First-principles data

compound & symmetry & system & functional & remark & result \\
\hline
orthorhombic FeIr$_5$(111) & #65 & - & DFT (r2SCAN) & - & work function 4.92 eV \\
cubic Zn$_2$Ge$_3$O$_8$ & #212 & - & r²SCAN, Reuss's bound at 300 K & - & Reuss bulk modulus at 300 K by r2SCAN 158.1 GPa \\
ScRu2Si2 & I4/mmm & - & DFT (r2SCAN) & - & formation energy -0.85 eV per atom \\
orthorhombic PaTcGe & #62 & - & DFT-PBEsol & - & lowest plasma frequency of any direction 1.41 eV; highest plasma frequency of any direction 2.52 eV; root-mean-square Fermi velocity 1.78 10⁵ m/s; resistivity times mean free path 25.8 10⁻¹⁶ Ω m²; resistivity times mean free path, along the best axis 16.5 10⁻¹⁶ Ω m²; resistivity times mean free path, along the worst axis 42.6 10⁻¹⁶ Ω m² \\
WMoTe2S2 & Pmma & - & hybrid DFT (HSE06) & - & calculated least direct gap 1.30 eV \\
rhombohedral HfTiV$_4$ & #160 & - & DFT (r2SCAN) & the magnetic order is undecided & largest atomic moment 1.26 μB; magnetisation 0.02 T; size of the spin polarisation at Fermi level 5 %; lead of parallel spins over the best other order -16 meV per magnetic atom \\
hexagonal ZrRhIn & #189 & - & DFT (r2SCAN) & - & phonon-limited resistivity at 300 K 145.0 μΩ cm \\
AgCu2TaTeSe3 & Cm & - & DFT (r2SCAN) & - & volume 25.8 Å³ per atom \\
tetragonal BaSnS & #129 & - & r²SCAN+rVV10 & - & width of the clear window above the lowest plasmon 0.00 eV; width of the hyperbolic range of photon energy 0.33 eV; chroma C* 12; lightness L* 78; redness a* -1; yellowness b* 12 \\
monoclinic Nd(OH)$_2$F & #11 & - & r²SCAN+rVV10 & - & volume 10.5 Å³ per atom \\
monoclinic CdTe$_2$ & #9 & - & hybrid DFT (HSE06) & - & calculated least direct gap 1.12 eV \\
monoclinic LuBeScHfO$_6$ & #4 & - & DFT (r2SCAN) & - & calculated band gap 4.58 eV \\
La4Al4Ge6Si12O13 & Immm & (001) surface & DFT (r2SCAN) & may be polar & surface energy 1.38 J/m² \\
trigonal MgAl$_2$BiSbTe & #156 & start: r²SCAN, carriers: holes & G0W0@r²SCAN, with spin-orbit coupling where it matters, averaged at 300 K, over all directions & - & mean hole mass by G0W0 0.16 mₑ \\
monoclinic BaAl$_4$SnTe$_8$ & #5 & - & DFT (r2SCAN) & - & volume 34.9 Å³ per atom \\
Cu2CdSiTe2Se2 & Fmm2 & (111) surface & r²SCAN+rVV10 & - & surface energy 0.52 J/m² \\
orthorhombic CuSi$_2$O$_5$ & #58 & - & DFT (r2SCAN) & - & calculated least direct gap 2.47 eV \\
monoclinic LiCuO$_2$ & #14 & - & r²SCAN+U & - & bulk modulus 98 GPa \\
cubic Ag$_3$VSe$_4$(100) & #215 & - & r²SCAN+rVV10 & - & surface energy 0.40 J/m² \\
Ca5Mg12Al12 & I-43m & - & DFT (r2SCAN) & - & ratio of the second-greatest to the greatest of the three principal plasma energies 1; share of sunlight that a flat surface absorbs 28 %; transmittance of daylight through a film 10 nm thick 13 %; plasmonic quality −ε1/ε2 at 250 nm 2.52; reflectance at 250 nm 76 %; contrast of the reflectance between polarisations at 250 nm 0 points \\
CsSn2I5 & C2/m & - & DFT (r2SCAN) & - & electronic permittivity 7.30 \\
ZnAs2Cl2 & R-3m & temperature: 900, bands: hse06, carriers: electrons, doping: 19 & strained cells' levels (r²SCAN, without spin-orbit coupling) & - & electrons' deformation potential 3.1 eV \\
BaSr2Be4Si4B4O21 & Pmn21 & - & DFT (r2SCAN) & - & density 3.80 g/cm³; energy above competing phases 37 meV/atom; cohesive energy 6.45 eV/atom \\
monoclinic TlSr$_2$LaHf$_4$O$_{12}$ & #6 & temperature: 300, mass of: Tl, mass: 87.6 & Boltzmann equation in PET-MAD, on a structure that the potential relaxed and DFT didn't, with Tl's mass set to 87.6 & - & mean lattice thermal conductivity at 300 K by the Boltzmann equation in a learned potential, with one element's mass changed 2.59 W/(m K); lattice thermal conductivity in its best direction at 300 K by the Boltzmann equation in a learned potential, with one element's mass changed 2.79 W/(m K); lattice thermal conductivity in its worst direction at 300 K by the Boltzmann equation in a learned potential, with one element's mass changed 2.43 W/(m K); ratio of the best direction's lattice thermal conductivity to the worst's at 300 K by the Boltzmann equation in a learned potential, with one element's mass changed 1.15; mean lattice thermal conductivity with one isotope of each element at 300 K by the Boltzmann equation in a learned potential, with one element's mass changed 2.59 W/(m K); mean width of the phonons, as a share of their frequency, at 300 K by the Boltzmann equation in a learned potential, with one element's mass changed 3.30 % \\
cubic Ca$_3$InO$_4$ & #225 & - & DFT (r2SCAN) & - & volume 14.1 Å³ per atom \\
rhombohedral Ta$_3$NbC$_4$ & #166 & - & DFT (r2SCAN) & - & root-mean-square Fermi velocity 8.86 10⁵ m/s; plasma frequency along a 7.67 eV; plasma frequency along b 7.67 eV; plasma frequency along c 7.16 eV \\
orthorhombic ScZrTe$_3$ & #44 & - & DFT (r2SCAN) & - & density 5.87 g/cm³; energy above competing phases 79 meV/atom; cohesive energy 4.49 eV/atom; states at Fermi level 0.46 per eV per atom \\
AgTe7 & C2 & (110) surface & r²SCAN+rVV10 & - & surface energy 0.27 J/m² \\
orthorhombic ZnSiN$_2$ & #33 & - & DFT (r2SCAN) & - & density 4.91 g/cm³; energy above competing phases -206 meV/atom; cohesive energy 4.90 eV/atom \\
cubic AgCu$_3$O$_2$ & #214 & temperature: 600, bands: hse06, carriers: electrons, doping: 19 & derived from AMSET without the carriers' screening of phonons (r²SCAN's bands fitted to HSE06's, with spin-orbit coupling), and from the phonons' Boltzmann equation (r²SCAN+U) & - & peak figure of merit with electrons at 600 K for the lattice scaled from 300 K 0.41 \\
cubic Tl$_2$GaTi(AsO$_4$)$_3$ & #198 & temperature: 300 & DFT (r2SCAN) & - & lattice thermal conductivity along c at 300 K by the Boltzmann equation in r2SCAN 0.99 W/(m K) \\
rhombohedral Li$_2$Sn$_2$Te$_3$ & #166 & - & hybrid DFT (HSE06) & - & calculated least direct gap 0.99 eV \\